According to HSE, the (001) surface of RbAuBr4 [P21/c] (13.1 Å film) has a calculated VBM–CBM gap of 2.47 eV.